Formula  Case  Method  Remark  Work function Φ [eV]
AgF2  sheet  HSE  doubtful: this k-mesh is coarse for a metal  7.6